DFT results

formula & symmetry & case & functional & result \\
\hline
Na2Mg2SbAs & Pccm & 2 + 2 superlattice & PET-MAD-S 1.6 (machine-learned potential) & heat of formation -0.72 eV per atom \\
SnO2 & - & sheet, two layers, parallel, O over a deeper O & HSEsol & calculated minimum vertical band gap 4.103 eV \\
layered hexagonal aluminum nitride & - & - & GLLB-SC & harmonic average of the effective mass of holes over crystal directions 0.491 m0 \\
iron mercury antimonide (FeHgSb$_2$) & P$\bar{3}$m1 & - & DFT (PBEsol) & heat of formation 0.09 eV per atom \\